Simulation summary

Within SevenNet-0 (machine-learned potential), BAl3As2P2 in Pm is found to have a lowest zone-centre optic mode frequency (negative when imaginary) of 77.83 cm-1.